DFT results

1. Ti2SiC (P4/mmm), uniaxial strain ∥ [100]: -1%: DFT-LDA lowest optical phonon frequency at Γ (imaginary shown as negative) 73.68 cm-1